DFT results

SrCuGe (space group P4/nmm), Li substituting for Cu, 1 in 8 / LDA (remark: doubtful: it includes the strain energy of another functional's geometry) / substitutional energy -0.29 eV
Cd2Zn5Te7 (space group P1), substitutional Al on the Zn site (site 2 of 5), 1 of 10 replaced / HSE06 (remark: doubtful: it includes the strain energy of another functional's geometry) / substitutional energy 1.46 eV
YRhPtSi2 (space group Cmme), Lu substituting for Y, 1 in 6 / r2SCAN / substitutional energy 0.37 eV
Sc2AgAl2 (space group P4/mbm), Pt substituting for Ag, 1 in 6 / r²SCAN+SOC (remark: doubtful: it includes the strain energy of another functional's geometry) / substitutional energy -2.05 eV
MnCo3Ga4 (space group P4/mmm), substitutional Ni on the Co site (8-fold site), 1 of 12 replaced / PBEsol / substitutional energy -0.09 eV
TiV2N (space group P4/nmm), Zr substituting for Ti, 1 in 8 / SevenNet-0 (machine-learned potential) / substitutional energy 0.51 eV
Ca2Cu3O5 (space group Cmmm), Ba substituting for Ca, 1 in 8 / r2SCAN / substitutional energy 1.13 eV
RhSi3As2 (space group P1), substitutional Ni on the Rh site (site 1 of 2), 1 of 6 replaced / r2SCAN / substitutional energy 1.57 eV
Ni2In-type MnCoGe, substitutional Si on the Ge site, 1 of 12 replaced / r2SCAN / substitutional energy -0.53 eV
Ba2MgRuO6 (space group Fm-3m), substitutional Fe on the Mg site, 1 of 4 replaced / r²SCAN+rVV10 (remark: not the ground state) / substitutional energy 1.85 eV
Pb2AsI (space group R3m), substitutional P on the As site, 1 of 7 replaced / r²SCAN+SOC (remark: doubtful: it includes the strain energy of another functional's geometry) / substitutional energy 0.24 eV
ScHfPt4In2 (space group P-6m2), substitutional Ti on the Hf site, 1 of 4 replaced / r2SCAN / substitutional energy 0.94 eV
GaAlNP (space group P-4m2), substitutional O on the N site, 1 of 8 replaced / MACE-MPA-0 (machine-learned potential) / substitutional energy -2.25 eV
SiC (space group P3m1), substitutional O on the C site (site 1 of 5), 1 of 35 replaced / r²SCAN+rVV10 / substitutional energy 0.13 eV
Sn3PtS7Se (space group Cm), substitutional Sb on the Sn site (next to 6 S), 1 of 6 replaced / MS1 (remark: doubtful: it includes the strain energy of another functional's geometry) / substitutional energy 1.22 eV
Sn2SSe (space group R3m), substitutional In on the Sn site (next to 3 S), 1 of 14 replaced / r²SCAN+rVV10 (remark: doubtful: it includes the strain energy of another functional's geometry) / substitutional energy -0.21 eV
MgLaAg2 (space group P63/mmc), substitutional In on the Ag site, 1 of 16 replaced / WC (remark: doubtful: it includes the strain energy of another functional's geometry) / substitutional energy -0.23 eV
Tl2O2ClBr (space group Pmm2), Se substituting for Br, 1 in 4 / rVV10 / substitutional energy 1.94 eV
Ti5Rh3 (space group Im-3m), Cu substituting for Rh, 1 in 12 / PET-OMat-S (machine-learned potential) / substitutional energy 1.56 eV
Pd2AsTe (space group P21/c), Sb substituting for As, 1 in 8 / PBEsol / substitutional energy -0.12 eV
B-V2O5 (space group C2/c), substitutional Pb on the vanadium site, 1 of 8 replaced / PET-OMAD-S (machine-learned potential) / substitutional energy 6.98 eV
LaCuHf2N4 (space group Cmcm), substitutional Y on the La site, 1 of 6 replaced / PET-MAD-S 1.6 (machine-learned potential) / substitutional energy -0.03 eV
CdI2-type HfS2, substitutional Re on the Hf site, 1 of 9 replaced / PET-OMat-S (machine-learned potential) (remark: doubtful: it includes the strain energy of another functional's geometry) / substitutional energy 4.71 eV
Ge9Si5 (space group Cm), substitutional Sn on the Si site (site 2 of 5), 1 of 15 replaced / GAM (remark: doubtful: it includes the strain energy of another functional's geometry) / substitutional energy 0.39 eV
ScZrIn (space group P63/mmc), substitutional Zn on the In site, 1 of 12 replaced / PBEsol / substitutional energy 0.65 eV
La3B2N4 (space group Immm), O substituting for N, 1 in 16 / r2SCAN / substitutional energy -2.80 eV
Sn3GeO8 (space group Pmmm), substitutional N on the O site (site 4 of 4), 1 of 16 replaced / SevenNet-0+D3(BJ) (machine-learned potential) / substitutional energy 4.67 eV
Ca2Cu4GeAs3 (space group C222), Pb substituting for As (4-fold site), 1 in 9 / r²SCAN+SOC (remark: doubtful: it includes the strain energy of another functional's geometry) / substitutional energy 1.03 eV
TlCu2BiCl6 (space group R-3), substitutional Sn on the Bi site, 1 of 4 replaced / PBEsol / substitutional energy 0.21 eV
Ti4C2GeSn (space group P-6m2), substitutional Mg on the Sn site, 1 of 4 replaced / r²SCAN+SOC (remark: doubtful) / substitutional energy 0.27 eV
La2ScIr4Ga3 (space group C222), substitutional Sr on the La site, 1 of 6 replaced / MACE-MPA-0 (machine-learned potential) / substitutional energy 0.84 eV
CuAu2Te4 (space group C2/m), substitutional Br on the Te site (7-fold site), 1 of 16 replaced / PET-OMat-S (machine-learned potential) / substitutional energy -0.17 eV